Formula	System	Method	Remark	Integrated IR absorption intensity per cell, summed over both in-plane polarisations [km/mol]
α-cristobalite SiO2(101) with 4.9 single silanols per nm²	band of the bend of OH bonded to Al and Si (one mode per cell) at the reacting site before the step Al-O-H* + Hf(NMe2)4 → Al-O-Hf(NMe2)3* + HNMe2 (earlier: AlMe3 monomer binds at O-H and loses Me as CH4, then H2O replaces the grafted group's Me with OH, releasing CH4 (twice)), 1.6 nm² cell	PBEsol	not checked against measurements; rough, from few k-points	97